Simulation summary

compound	symmetry	theory	volume [Å³/atom]
MnTa2F12	R-3	optB86b-vdW	14.2
Ra5Ag10HfGe4S20	I222	r2SCAN	25.2